Relaxed structures from a DFT study of these cases:
- C on O's site with added H near the interface of amorphous SiO2 on amorphous InGaZnO4 (model 2)
- C on O's site near the interface of amorphous SiO2 on amorphous InGaZnO4 (model 2)

They can include metastable forms and reference structures, such as a clean host or a free molecule. Learned potentials proposed many of the starting structures, and made any amorphous part.

A periodic cell (CGa20HIn20O149Si35Zn20, charge +5), relaxed in r2SCAN:
246
Lattice="11 0 0 0 11 0 0 0 26.7144" pbc="T T T"
In 8.217 5.716 0.049
O 4.634 3.063 0.08
O 1.21 6.926 0.115
O 3.472 9.117 0.069
In 10.872 9.071 0.064
Zn 8.892 1.141 0.238
O 6.909 1.415 0.218
Zn 10.648 3.443 0.553
O 7.12 3.918 0.616
O 6.507 6.843 0.701
Zn 5.78 0.084 0.904
O 6.703 9.425 0.879
O 9.621 10.549 0.997
Ga 2.467 10.504 1.115
Zn 2.747 7.656 1.152
O 9.759 7.834 1.342
Zn 2.299 2.505 1.746
Zn 10.924 6.327 1.698
O 4.147 0.009 1.801
O 3.787 6.24 1.774
O 1.467 9.069 1.825
O 9.554 2.429 1.902
O 0.954 4.146 1.933
O 9.041 5.371 2.025
O 1.516 0.802 2.172
In 8.416 9.196 2.23
Zn 10.467 0.637 2.466
In 7.857 3.489 2.617
In 5.604 6.647 2.593
O 3.323 3.261 3.137
In 2.683 5.231 3.212
O 1.092 6.704 3.307
O 6.576 2.041 3.382
O 7.307 7.691 3.351
Ga 4.511 10.192 3.448
O 8.89 10.761 3.55
In 10.957 3.409 3.601
O 6.737 5.115 3.631
Ga 1.57 8.521 3.624
Ga 8.473 6.142 3.673
O 3.488 8.666 3.732
O 6.303 10.185 3.792
Zn 4.778 2.357 3.968
Zn 1.874 0.732 4.228
O 0.135 1.544 4.339
Ga 7.328 0.661 4.372
O 9.211 4.166 4.361
O 3.807 0.58 4.45
O 4.368 6.182 4.487
O 0.909 9.913 4.665
O 9.532 7.106 4.776
O 1.474 4.513 5.04
Zn 6.915 8.672 5.094
Zn 10.023 0 5.17
Ga 5.764 5.15 5.313
In 0.213 6.261 5.473
Ga 3.709 7.654 5.506
O 8.588 1.344 5.604
O 4.62 3.594 5.641
O 1.806 7.696 5.694
Ga 2.772 3.502 6.006
O 4.983 8.978 5.996
O 6.653 6.797 6.129
O 6.122 0.973 6.22
O 8.273 9.622 6.156
O 2.389 1.706 6.319
In 9.009 3.239 6.302
In 4.274 0.043 6.441
O 7.094 4.299 6.411
Ga 1.137 9.412 6.505
O 9.681 5.297 6.97
O 10.943 10.884 6.953
Zn 6.073 2.746 7.116
Zn 7.793 0.405 7.223
Ga 7.899 5.909 7.174
O 4.007 6.652 7.19
O 2.695 9.925 7.349
Ga 0.857 1.41 7.364
O 10.775 2.883 7.438
Zn 5.608 7.766 7.497
Ga 9.186 8.915 7.539
O 10.973 8.365 7.626
O 2.673 3.968 7.806
O 7.956 2.278 8.12
Zn 0.073 4.58 8.196
Ga 2.964 5.713 8.296
O 8.434 7.421 8.332
O 4.508 0.664 8.574
O 1.199 6.057 8.64
Zn 3.301 2.345 8.748
O 8.426 10.181 8.783
O 5.296 3.184 8.898
O 7.108 5.496 8.996
O 1.629 1.338 9.069
O 5.477 8.75 9.08
Ga 0.714 7.79 9.248
In 3.676 9.824 9.19
Ga 8.684 2.805 9.686
Ga 5.642 4.761 9.736
Ga 8.681 6.248 9.792
O 2.522 8.125 9.873
O 9.488 4.508 9.973
O 3.888 5.548 9.992
Zn 9.828 10.811 9.951
In 5.496 1.494 10.25
In 7.117 9.173 10.203
O 10.01 1.674 10.264
O 10.465 6.927 10.416
O 0.15 9.406 10.372
Ga 0.779 2.08 10.501
O 3.687 2.459 10.9
O 7.424 2.272 11.036
O 1.325 3.809 10.963
Zn 0.056 5.182 11.09
Ga 3.538 7.253 11.217
O 8.008 7.357 11.218
O 3.549 10.7 11.175
O 6.137 10.764 11.311
Ga 3.148 4.225 11.375
O 8.706 9.978 11.544
O 5.832 4.788 11.592
In 1.649 10.032 11.637
O 5.251 7.927 11.775
In 9.9 8.351 11.921
O 1.076 1.052 11.992
O 2.75 5.896 12.303
In 7.689 0.572 12.471
Zn 6.982 3.539 12.502
In 6.581 6.497 12.483
O 2.82 8.438 12.57
In 4.59 9.738 12.757
In 2.821 1.685 12.861
O 10.745 6.166 12.92
O 3.6 3.575 13.145
O 8.193 5.038 13.097
Zn 1.489 7.212 13.413
O 0.422 9.086 13.381
O 6.357 2.062 13.515
Si 9.424 5.806 13.773
O 2.547 10.762 13.829
O 8.9 0.642 14.056
In 3.608 5.262 14.217
O 8.814 7.28 14.195
O 5.803 10.664 14.177
O 5.481 6.285 14.307
Si 1.263 10.024 14.514
Si 5.82 1.176 14.762
O 1.915 2.536 14.878
O 0.232 0.095 15.134
O 9.965 4.996 15.126
O 4.298 1.596 15.207
H 1.168 1.989 15.185
O 2.276 6.573 15.155
Si 9.613 10.972 15.294
Si 8.452 8.019 15.642
O 9.174 9.43 15.6
Si 5.515 7.194 15.69
O 6.844 8.087 15.71
O 4.256 8.204 15.662
O 1.734 9.047 15.699
Si 3.195 2.51 15.941
O 8.806 3.317 15.853
O 6.765 1.507 16.048
O 3.876 4.031 16.107
C 9.343 4.431 16.122
Si 2.72 7.851 16.116
O 9.268 0.831 16.628
Si 8.141 1.936 16.734
O 8.928 7.028 16.803
O 5.33 6.087 16.857
O 2.588 2.053 17.309
Si 4.681 4.714 17.433
Si 9.174 5.682 17.654
O 2.677 7.588 17.677
O 5.815 3.7 17.94
O 8.052 2.483 18.211
O 0.501 0.827 18.395
O 7.89 5.135 18.415
O 10.459 5.889 18.54
O 3.607 4.93 18.575
Si 1.776 1.809 18.696
Si 7.196 3.712 18.817
O 1.264 3.217 19.298
Si 2.6 7.924 19.278
O 9.832 9.716 19.354
O 3.005 9.451 19.541
Si 10.745 0.053 19.63
O 2.868 1.091 19.634
O 1.122 7.511 19.749
Si 10.904 6.502 20.013
Si 3.808 5.415 20.14
O 3.618 7.005 20.108
O 9.798 1.119 20.408
O 7.184 3.497 20.383
Si 2.559 10.721 20.453
O 5.305 5.164 20.597
O 0.964 10.62 20.613
O 9.744 7.414 20.662
Si 9.284 8.973 20.743
Si 1.305 3.919 20.776
O 0.258 5.163 20.848
O 2.767 4.574 21.019
O 7.688 9.011 21.047
Si 6.34 4.326 21.504
O 1.055 2.743 21.846
Si 9.31 0.59 21.876
O 9.819 10.001 21.927
O 3.234 10.837 21.88
O 7.694 0.501 21.987
O 7.253 5.37 22.273
O 5.569 9.826 22.301
Si 7.162 9.969 22.282
O 5.564 3.239 22.38
O 9.971 1.548 22.987
Si 4.341 10.588 23.007
Si 0.425 2.218 23.236
O 9.532 4.925 23.434
O 8.706 7.33 23.388
Si 8.162 5.804 23.535
O 4.912 0.964 23.631
Si 5.17 2.543 23.758
O 7.747 9.664 23.772
O 1.296 1.144 24.099
O 3.654 9.716 24.174
O 3.771 3.192 24.3
O 0.435 3.455 24.266
O 0.841 5.98 24.401
Si 8.772 8.58 24.412
Si 10.686 4.848 24.529
O 10.219 9.082 24.849
O 6.335 2.846 24.85
O 7.407 5.548 24.908
O 3.106 7.226 24.993
Si 3.9 8.609 25.305
O 5.496 8.341 25.387
Si 1.953 6.233 25.54
Si 1.067 1.183 25.705
Si 3.336 3.39 25.827
O 8.073 8.066 25.827
O 2.634 4.82 26.04
O 10.112 4.872 26.078
O 10.642 1.773 26.204
O 1.363 10.719 26.324
O 2.248 2.237 26.371
Si 6.252 2.864 26.464
Si 6.615 8.198 26.52

A periodic cell (CGa20HIn20O149Si35Zn20, charge +4, net moment 1 μB), relaxed in r2SCAN:
246
Lattice="11 0 0 0 11 0 0 0 26.7144" pbc="T T T"
O 4.675 3.16 -0.002
In 8.327 5.839 0.068
O 3.434 9.059 0.052
Zn 8.977 1.161 0.218
O 6.953 1.489 0.208
Zn 10.73 3.53 0.536
O 7.161 3.992 0.571
O 6.552 6.909 0.714
Zn 5.808 0.17 0.874
O 6.689 9.478 0.875
O 9.678 10.525 0.953
Zn 2.653 7.568 1.115
Ga 2.489 10.464 1.075
O 9.649 7.794 1.181
Zn 2.394 2.462 1.709
O 3.806 6.239 1.752
O 1.459 9.061 1.832
O 4.184 10.986 1.774
O 9.599 2.433 1.868
O 1.059 4.03 1.957
O 9.033 5.351 2.047
O 1.59 0.777 2.161
In 8.404 9.203 2.185
Zn 10.655 6.632 2.265
Zn 10.552 0.608 2.412
In 7.861 3.462 2.533
In 5.6 6.674 2.591
O 3.47 3.233 3.068
In 2.728 5.155 3.161
O 1.28 6.739 3.279
O 6.629 2.015 3.377
O 7.326 7.668 3.387
Ga 4.572 10.222 3.438
O 8.963 10.737 3.506
In 10.944 3.378 3.571
O 6.706 5.077 3.634
Ga 1.698 8.565 3.634
Ga 8.388 6.043 3.718
O 3.588 8.678 3.744
O 6.362 10.183 3.813
Zn 4.844 2.348 4.036
Zn 1.933 0.762 4.245
Ga 7.432 0.64 4.317
O 0.161 1.51 4.301
O 9.173 4.104 4.338
O 9.816 7.001 4.31
O 3.871 0.574 4.485
O 4.397 6.179 4.507
O 0.996 9.917 4.7
O 1.525 4.509 5.021
Zn 6.929 8.672 5.126
Zn 10.089 10.955 5.163
Ga 5.774 5.138 5.343
In 0.3 6.265 5.482
Ga 3.765 7.637 5.542
O 8.626 1.281 5.611
O 4.646 3.594 5.679
O 1.867 7.698 5.718
O 5.038 8.963 6.035
Ga 2.8 3.538 6.061
O 8.408 9.538 6.101
O 6.697 6.78 6.161
O 6.152 0.99 6.315
O 2.416 1.733 6.309
In 9.015 3.208 6.276
O 7.128 4.289 6.437
In 4.322 0.045 6.502
Ga 1.202 9.418 6.552
O 9.732 5.374 6.838
O 0.003 10.889 6.973
Zn 7.83 0.39 7.235
Zn 6.126 2.75 7.228
Ga 7.915 5.883 7.241
O 10.824 2.931 7.328
O 4.02 6.645 7.253
Ga 0.893 1.44 7.37
O 2.756 9.926 7.399
Zn 5.624 7.756 7.555
O 0.049 8.316 7.635
Ga 9.265 8.901 7.553
O 2.712 4.023 7.852
O 8.03 2.31 8.132
Zn 0.042 4.617 8.137
O 8.532 7.394 8.341
Ga 2.982 5.762 8.429
O 4.524 0.682 8.657
O 8.489 10.195 8.738
Zn 3.363 2.396 8.82
O 1.176 6.018 8.863
O 5.373 3.2 9.011
O 7.161 5.487 9.027
O 1.659 1.452 9.066
O 5.539 8.799 9.106
In 3.695 9.823 9.277
Ga 0.756 7.881 9.355
Ga 8.723 2.842 9.722
O 2.65 8.006 9.838
O 9.585 4.57 9.881
Ga 5.734 4.776 9.882
Ga 8.718 6.29 9.854
Zn 9.943 10.799 9.905
O 3.951 5.503 10.094
O 10.055 1.692 10.233
In 7.199 9.216 10.205
O 0.398 9.564 10.184
In 5.534 1.495 10.35
Ga 0.809 2.118 10.532
O 10.52 7.056 10.636
Zn 0.286 5.312 10.814
O 3.718 2.459 10.963
O 1.365 3.827 11.046
O 7.507 2.326 11.114
O 7.961 7.389 11.155
O 3.552 10.69 11.247
Ga 3.539 7.252 11.322
Ga 3.182 4.236 11.448
O 6.221 10.766 11.36
O 8.86 10.01 11.473
O 6.033 4.876 11.709
In 1.598 10.088 11.755
O 5.229 7.887 11.899
O 1.097 1.128 12.035
In 9.696 8.279 12.278
O 2.705 5.903 12.369
In 7.821 0.564 12.487
O 2.756 8.456 12.611
Zn 7.072 3.577 12.677
In 6.713 6.613 12.69
In 4.587 9.705 12.798
In 2.858 1.722 12.924
O 3.724 3.62 13.174
O 8.243 5.093 13.41
O 10.582 6.495 13.379
O 0.383 9.203 13.435
Zn 1.443 7.258 13.517
O 6.469 1.979 13.554
O 8.132 7.915 13.795
O 2.469 10.837 13.9
O 8.736 0.138 14.216
Si 9.569 5.547 14.201
In 3.648 5.301 14.267
O 5.684 10.617 14.253
O 5.515 6.304 14.484
Si 1.212 10.089 14.609
Si 5.803 1.132 14.782
O 1.919 2.669 14.835
O 10.368 4.315 14.931
O 4.266 1.673 15.101
H 1.048 2.379 15.14
O 2.348 6.625 15.202
O 0.136 0.057 15.316
Si 8.352 7.959 15.39
Si 9.549 10.711 15.502
O 9.086 6.409 15.702
O 1.775 9.082 15.731
O 8.792 2.941 15.795
O 4.332 8.261 15.785
O 9.364 9.1 15.835
Si 3.165 2.523 15.92
Si 5.523 7.168 15.891
O 6.648 1.401 16.129
C 9.702 3.903 16.09
O 3.807 4.035 16.177
Si 2.773 7.904 16.16
O 6.947 7.874 16.164
O 9.032 0.495 16.816
Si 8.083 1.781 16.762
O 5.162 6.098 17.036
O 2.553 1.936 17.237
Si 9.278 5.368 17.177
Si 4.557 4.692 17.533
O 2.675 7.61 17.712
O 7.898 5.052 17.916
O 5.709 3.694 18.01
O 10.269 6.165 18.131
O 7.95 2.413 18.223
O 0.443 0.765 18.344
Si 1.721 1.744 18.621
Si 7.195 3.764 18.666
O 3.468 4.865 18.669
O 1.196 3.165 19.172
Si 2.483 7.917 19.297
O 9.745 9.714 19.291
Si 10.664 0.037 19.586
O 2.791 1.063 19.611
O 0.961 7.512 19.624
O 2.906 9.428 19.618
Si 10.695 6.53 19.708
O 7.258 3.884 20.244
Si 3.615 5.391 20.223
O 3.433 6.981 20.184
O 9.72 1.107 20.364
O 10.982 5.108 20.433
O 9.553 7.385 20.466
Si 2.461 10.727 20.478
Si 1.077 3.91 20.62
Si 9.148 8.953 20.642
O 0.863 10.634 20.612
O 5.083 5.142 20.754
O 2.478 4.608 21.036
O 7.555 9.014 20.968
Si 6.326 4.423 21.467
O 0.789 2.764 21.718
Si 9.226 0.559 21.821
O 9.696 9.954 21.849
O 7.607 0.508 21.898
O 3.125 10.9 21.91
O 5.463 9.872 22.238
Si 7.058 9.986 22.203
O 5.752 3.169 22.293
O 7.136 5.488 22.322
O 9.887 1.469 22.974
Si 4.277 10.655 22.996
Si 0.319 2.211 23.165
O 9.482 4.981 23.378
O 8.693 7.398 23.35
Si 8.129 5.882 23.533
O 4.889 1.022 23.602
Si 5.246 2.586 23.692
O 7.648 9.7 23.695
O 1.262 1.184 24.023
O 3.871 3.317 24.213
O 0.355 3.459 24.174
O 3.645 9.802 24.205
O 0.832 5.98 24.267
Si 8.721 8.671 24.349
Si 10.657 4.872 24.457
O 6.404 2.87 24.801
O 3.135 7.258 24.819
O 10.159 9.209 24.776
O 7.449 5.644 24.949
Si 3.885 8.628 25.271
Si 1.947 6.31 25.387
O 5.48 8.372 25.38
Si 1.114 1.226 25.645
Si 3.376 3.479 25.735
O 8.045 8.179 25.777
O 2.622 4.894 25.939
O 10.134 4.892 26.018
O 10.712 1.827 26.2
O 2.317 2.284 26.265
O 1.405 10.759 26.276
Si 6.299 2.939 26.413
Si 6.606 8.249 26.506
O 1.208 7.107 26.604
In 10.904 9.024 26.67

A periodic cell (CGa20HIn20O149Si35Zn20, charge +4, net moment 1 μB), relaxed in r2SCAN:
246
Lattice="11 0 0 0 11 0 0 0 26.7144" pbc="T T T"
O 4.68 3.149 0.009
In 8.346 5.836 0.095
O 3.442 9.039 0.061
Zn 8.977 1.136 0.224
O 6.955 1.48 0.199
Zn 10.725 3.507 0.543
O 7.163 3.984 0.582
O 6.563 6.903 0.722
Zn 5.814 0.171 0.889
O 6.683 9.47 0.885
O 9.677 10.499 0.962
Zn 2.659 7.55 1.123
Ga 2.491 10.444 1.084
O 9.646 7.76 1.189
Zn 2.38 2.437 1.724
O 3.809 6.212 1.747
O 1.455 9.04 1.832
O 4.184 10.968 1.777
O 9.591 2.408 1.868
O 1.052 4.008 1.963
O 9.04 5.323 2.067
O 1.583 0.749 2.171
In 8.397 9.175 2.188
Zn 10.648 6.606 2.293
Zn 10.54 0.584 2.423
In 7.854 3.431 2.539
In 5.603 6.642 2.587
O 3.456 3.21 3.08
In 2.721 5.136 3.157
O 1.28 6.717 3.284
O 6.614 1.972 3.356
O 7.331 7.635 3.392
Ga 4.56 10.188 3.434
O 8.944 10.703 3.515
In 10.932 3.359 3.574
O 6.696 5.045 3.631
Ga 1.679 8.541 3.636
Ga 8.385 6.007 3.737
O 3.569 8.65 3.749
O 6.348 10.144 3.815
Zn 4.836 2.311 4.023
Ga 7.405 0.609 4.329
Zn 1.913 0.729 4.255
O 0.14 1.486 4.296
O 9.155 4.067 4.344
O 9.817 6.957 4.339
O 3.856 0.543 4.476
O 4.381 6.147 4.496
O 0.98 9.884 4.707
O 1.508 4.473 5.019
Zn 6.922 8.642 5.125
Zn 10.071 10.93 5.16
Ga 5.756 5.107 5.336
In 0.295 6.22 5.526
Ga 3.748 7.604 5.537
O 8.614 1.256 5.606
O 4.634 3.555 5.672
O 1.847 7.667 5.743
Ga 2.783 3.483 6.034
O 5.022 8.928 6.033
O 6.687 6.75 6.133
O 8.371 9.529 6.133
O 6.136 0.955 6.275
O 2.376 1.686 6.284
In 9.008 3.17 6.285
O 7.116 4.255 6.425
In 4.313 0.001 6.481
Ga 1.18 9.382 6.564
O 9.722 5.312 6.843
O 10.973 10.855 6.961
Zn 7.804 0.344 7.227
Zn 6.091 2.721 7.199
Ga 7.908 5.851 7.207
O 4.033 6.592 7.226
Ga 0.869 1.396 7.367
O 10.792 2.879 7.39
O 2.74 9.904 7.392
Zn 5.622 7.718 7.544
Ga 9.239 8.896 7.585
O 0.028 8.345 7.703
O 2.699 3.95 7.83
O 7.975 2.233 8.112
Zn 0.025 4.578 8.191
O 8.531 7.345 8.29
Ga 2.969 5.694 8.365
O 4.518 0.674 8.627
O 1.187 6.023 8.702
Zn 3.332 2.354 8.81
O 8.425 10.146 8.785
O 5.347 3.215 8.984
O 7.118 5.493 8.995
O 1.658 1.329 9.06
O 5.478 8.762 9.092
In 3.671 9.828 9.265
Ga 0.695 7.752 9.383
Ga 8.694 2.754 9.685
O 9.509 4.474 9.832
Ga 8.693 6.255 9.809
Ga 5.689 4.8 9.851
O 2.541 8.088 9.932
Zn 9.821 10.741 10.021
O 3.908 5.523 10.054
O 10.038 1.629 10.219
In 5.528 1.513 10.298
In 7.093 9.188 10.253
O 0.116 9.328 10.444
Ga 0.799 2.033 10.503
O 10.462 6.843 10.585
O 3.714 2.461 10.95
O 1.363 3.768 10.931
Zn 0.033 5.061 11.047
O 7.465 2.287 11.074
O 7.955 7.379 11.107
O 3.499 10.678 11.24
Ga 3.548 7.264 11.315
Ga 3.147 4.236 11.422
O 6.117 10.784 11.352
O 8.701 10 11.559
O 5.963 4.933 11.69
In 1.587 10.008 11.711
O 5.25 7.941 11.87
O 1.077 1.059 12.021
In 9.725 8.285 12.179
O 2.727 5.9 12.35
In 7.681 0.547 12.543
Zn 7.032 3.59 12.539
In 6.742 6.649 12.681
O 2.796 8.444 12.66
In 4.562 9.738 12.829
In 2.835 1.692 12.884
O 3.606 3.603 13.184
O 8.315 5.003 13.217
O 10.64 6.573 13.323
Si 9.898 5.141 13.438
O 0.406 9.245 13.431
O 6.399 2.095 13.541
Zn 1.466 7.29 13.537
O 8.188 7.864 13.767
O 2.556 10.825 13.919
O 8.874 0.578 14.151
In 3.661 5.319 14.235
O 5.798 10.706 14.197
O 5.504 6.347 14.438
Si 1.252 10.106 14.588
Si 5.815 1.22 14.777
O 1.884 2.567 14.889
O 10.323 4.534 14.966
O 4.29 1.663 15.177
H 1.148 2 15.187
O 2.331 6.607 15.215
O 0.219 0.156 15.258
Si 8.346 8.05 15.374
Si 9.6 10.908 15.387
O 4.263 8.298 15.733
O 1.724 9.08 15.736
O 9.258 9.341 15.65
O 8.898 3.128 15.802
Si 5.501 7.256 15.825
Si 3.172 2.539 15.936
C 9.547 4.205 15.957
O 6.849 8.093 16.01
O 6.719 1.531 16.09
O 3.823 4.062 16.147
O 9.03 6.756 16.101
Si 2.73 7.905 16.16
O 9.161 0.699 16.744
Si 8.119 1.889 16.766
O 5.182 6.16 16.973
O 2.606 2.001 17.296
Si 9.242 5.665 17.267
Si 4.592 4.75 17.488
O 2.656 7.633 17.719
O 5.769 3.777 17.976
O 7.924 5.176 18.031
O 8.02 2.54 18.203
O 10.39 6.09 18.274
O 0.491 0.798 18.366
O 3.515 4.905 18.639
Si 1.761 1.786 18.665
Si 7.225 3.859 18.7
O 1.218 3.201 19.219
Si 2.528 7.943 19.312
O 9.788 9.728 19.302
Si 10.706 0.054 19.598
O 2.951 9.459 19.615
O 2.826 1.098 19.653
O 1.03 7.532 19.725
Si 10.777 6.533 19.826
Si 3.681 5.418 20.197
O 3.515 7.01 20.16
O 7.281 3.852 20.281
O 9.753 1.124 20.366
O 9.611 7.407 20.524
Si 2.499 10.745 20.493
O 0.066 5.136 20.595
O 0.901 10.645 20.623
Si 1.154 3.927 20.682
O 5.156 5.168 20.71
Si 9.194 8.973 20.662
O 2.576 4.617 21.035
O 7.598 9.033 20.975
Si 6.343 4.422 21.487
Si 9.257 0.581 21.826
O 0.891 2.76 21.762
O 7.638 0.524 21.904
O 9.736 9.981 21.862
O 3.155 10.895 21.929
O 5.498 9.877 22.248
Si 7.093 10 22.212
O 5.72 3.186 22.302
O 7.148 5.479 22.353
O 9.921 1.497 22.971
Si 4.308 10.649 23.012
Si 0.362 2.211 23.188
O 9.49 4.971 23.402
O 8.701 7.395 23.368
O 4.917 1.018 23.618
Si 8.143 5.879 23.561
Si 5.242 2.589 23.705
O 7.684 9.713 23.701
O 1.284 1.171 24.046
O 3.858 3.296 24.23
O 0.377 3.455 24.201
O 3.671 9.794 24.216
O 0.84 5.975 24.273
Si 8.739 8.67 24.364
Si 10.669 4.865 24.476
O 6.404 2.889 24.804
O 3.145 7.247 24.82
O 10.182 9.194 24.79
O 7.465 5.649 24.977
Si 3.896 8.614 25.279
Si 1.957 6.301 25.393
O 5.49 8.353 25.383
Si 1.121 1.208 25.666
Si 3.374 3.466 25.755
O 8.055 8.193 25.791
O 2.626 4.885 25.951
O 10.148 4.885 26.036
O 10.713 1.805 26.207
O 2.317 2.272 26.29
O 1.413 10.74 26.287
Si 6.304 2.936 26.418
Si 6.612 8.243 26.513
O 1.216 7.097 26.608
In 10.912 8.998 26.687

A periodic cell (CGa20HIn20O149Si35Zn20, charge +3), relaxed in r2SCAN:
246
Lattice="11 0 0 0 11 0 0 0 26.7144" pbc="T T T"
In 8.336 5.852 0.081
O 3.429 9.052 0.066
Zn 8.984 1.169 0.237
O 6.955 1.494 0.199
Zn 10.72 3.534 0.547
O 7.163 3.999 0.565
O 6.559 6.919 0.713
Zn 5.823 0.188 0.907
O 6.699 9.491 0.876
O 9.685 10.53 0.963
Zn 2.631 7.564 1.147
Ga 2.489 10.473 1.08
O 9.639 7.791 1.18
Zn 2.379 2.472 1.72
O 3.822 6.236 1.731
O 1.44 9.082 1.823
O 4.185 10.994 1.771
O 9.584 2.435 1.851
O 1.049 4.031 1.954
O 9.034 5.346 2.046
O 1.592 0.785 2.157
In 8.404 9.209 2.202
Zn 10.648 6.635 2.282
Zn 10.546 0.625 2.43
In 7.854 3.455 2.537
In 5.605 6.676 2.59
O 3.479 3.252 3.047
In 2.736 5.171 3.158
O 1.313 6.76 3.206
O 6.616 2.004 3.363
O 7.339 7.659 3.392
Ga 4.566 10.225 3.436
O 8.944 10.751 3.51
In 10.952 3.415 3.598
O 6.7 5.074 3.629
Ga 1.685 8.572 3.635
Ga 8.394 6.027 3.729
O 3.58 8.685 3.723
O 6.358 10.176 3.796
Zn 4.835 2.354 4.03
Ga 7.401 0.643 4.35
Zn 1.924 0.777 4.261
O 0.144 1.522 4.273
O 9.151 4.105 4.334
O 9.85 6.973 4.291
O 3.869 0.58 4.48
O 4.394 6.186 4.492
O 0.981 9.936 4.686
O 1.511 4.531 5.009
Zn 6.925 8.67 5.127
Zn 10.076 10.961 5.161
Ga 5.761 5.14 5.341
Ga 3.76 7.644 5.528
O 8.63 1.291 5.613
In 0.283 6.283 5.561
O 4.631 3.597 5.664
O 1.86 7.718 5.67
O 5.035 8.967 6.017
Ga 2.783 3.544 6.053
O 8.409 9.538 6.085
O 6.68 6.783 6.159
O 6.167 0.983 6.27
O 2.382 1.739 6.269
In 9.002 3.218 6.283
O 7.11 4.291 6.432
In 4.329 0.042 6.496
Ga 1.193 9.433 6.539
O 9.702 5.375 6.847
O 10.994 10.896 6.969
Zn 7.839 0.407 7.245
Zn 6.115 2.744 7.215
O 4.003 6.652 7.228
O 10.825 2.942 7.305
Ga 7.887 5.887 7.253
Ga 0.886 1.448 7.369
O 2.751 9.928 7.378
Ga 9.257 8.905 7.547
Zn 5.601 7.766 7.557
O 0.042 8.3 7.595
O 2.712 4.026 7.84
O 8.025 2.317 8.127
Zn 0.012 4.611 8.161
O 8.517 7.405 8.34
Ga 2.976 5.766 8.42
O 4.524 0.69 8.629
O 8.487 10.201 8.73
Zn 3.369 2.413 8.821
O 1.166 6.024 8.831
O 5.377 3.204 8.99
O 7.16 5.49 9.033
O 1.664 1.459 9.056
O 5.524 8.824 9.095
Ga 0.757 7.883 9.337
In 3.671 9.845 9.275
Ga 8.717 2.847 9.723
O 2.649 8.008 9.819
O 9.588 4.575 9.87
Ga 5.723 4.775 9.875
Ga 8.72 6.3 9.853
Zn 9.946 10.802 9.898
O 3.944 5.513 10.081
O 0.413 9.575 10.148
O 10.058 1.697 10.206
In 7.192 9.219 10.203
In 5.541 1.49 10.339
Ga 0.809 2.114 10.529
O 10.523 7.062 10.626
Zn 0.286 5.319 10.82
O 3.724 2.482 10.931
O 1.358 3.827 11.041
O 7.515 2.327 11.119
O 7.965 7.392 11.163
Ga 3.543 7.257 11.304
O 3.541 10.73 11.259
Ga 3.174 4.239 11.445
O 6.226 10.76 11.385
O 8.879 10.023 11.478
O 6.012 4.874 11.709
In 1.588 10.079 11.755
O 5.232 7.886 11.891
O 1.086 1.12 12.033
In 9.702 8.283 12.271
O 2.704 5.909 12.363
In 7.848 0.569 12.496
O 2.765 8.469 12.596
Zn 7.044 3.566 12.659
In 6.705 6.611 12.683
In 4.625 9.726 12.774
In 2.895 1.68 12.871
O 3.704 3.604 13.177
O 8.234 5.08 13.431
O 10.593 6.483 13.379
Zn 1.459 7.264 13.497
O 0.392 9.195 13.468
O 6.501 1.975 13.588
O 8.146 7.901 13.81
O 2.468 10.841 13.927
In 3.658 5.304 14.246
Si 9.564 5.557 14.186
O 8.726 0.12 14.262
O 5.701 10.602 14.292
O 5.526 6.306 14.501
Si 1.224 10.085 14.63
Si 5.825 1.119 14.803
O 1.913 2.616 14.843
O 10.347 4.3 14.938
O 4.305 1.669 15.149
H 1.092 2.19 15.132
O 2.352 6.633 15.198
O 0.14 0.049 15.346
Si 8.353 7.952 15.401
Si 9.558 10.682 15.528
O 9.097 6.402 15.715
O 4.341 8.254 15.828
O 1.786 9.092 15.77
Si 3.168 2.506 15.914
O 8.95 2.827 15.85
Si 5.529 7.158 15.908
O 9.38 9.072 15.864
C 9.662 3.918 16.054
O 6.681 1.402 16.152
O 3.786 4.029 16.184
Si 2.776 7.898 16.166
O 6.958 7.857 16.192
Si 8.105 1.727 16.811
O 9.036 0.434 16.871
O 5.174 6.078 17.052
O 2.567 1.921 17.245
Si 9.26 5.367 17.165
Si 4.548 4.676 17.529
O 2.668 7.577 17.718
O 7.879 5.04 17.897
O 5.698 3.672 18.016
O 10.25 6.143 18.139
O 7.963 2.416 18.243
O 0.452 0.751 18.351
Si 1.732 1.732 18.62
Si 7.182 3.76 18.665
O 3.472 4.856 18.679
O 1.201 3.153 19.17
Si 2.472 7.903 19.294
O 9.751 9.697 19.299
Si 10.669 0.022 19.59
O 2.793 1.053 19.623
O 0.946 7.505 19.621
O 2.897 9.416 19.61
Si 10.687 6.516 19.71
O 7.256 3.901 20.242
Si 3.613 5.385 20.228
O 3.412 6.973 20.198
O 9.722 1.094 20.36
O 10.988 5.096 20.434
O 9.547 7.371 20.473
Si 2.462 10.712 20.48
Si 1.081 3.896 20.618
O 0.864 10.62 20.62
Si 9.149 8.941 20.651
O 5.084 5.157 20.764
O 2.483 4.59 21.041
O 7.556 9.007 20.976
Si 6.33 4.436 21.471
O 0.787 2.748 21.711
Si 9.228 0.552 21.82
O 7.608 0.503 21.887
O 9.698 9.947 21.853
O 3.129 10.871 21.911
Si 7.063 9.983 22.211
O 5.759 3.177 22.291
O 7.143 5.499 22.325
O 5.468 9.862 22.252
O 9.884 1.467 22.969
Si 4.281 10.65 23.004
Si 0.318 2.208 23.164
O 8.695 7.413 23.349
O 9.492 4.998 23.372
Si 8.138 5.894 23.538
O 4.892 1.03 23.581
Si 5.249 2.593 23.69
O 7.664 9.715 23.699
O 1.263 1.185 24.019
O 3.874 3.322 24.207
O 0.356 3.466 24.158
O 3.652 9.816 24.224
O 0.842 5.984 24.262
Si 8.732 8.68 24.359
Si 10.664 4.879 24.456
O 6.409 2.874 24.794
O 3.141 7.268 24.811
O 10.171 9.209 24.787
O 7.464 5.652 24.953
Si 3.886 8.633 25.288
Si 1.955 6.32 25.386
O 5.483 8.383 25.386
Si 1.118 1.233 25.646
Si 3.379 3.485 25.733
O 8.045 8.188 25.775
O 2.632 4.903 25.93
O 10.139 4.895 26.012
O 10.714 1.835 26.189
O 2.32 2.293 26.253
O 1.416 10.767 26.269
Si 6.305 2.944 26.41
Si 6.61 8.262 26.512
O 1.211 7.115 26.596
O 4.681 3.165 26.702
In 10.911 9.031 26.693
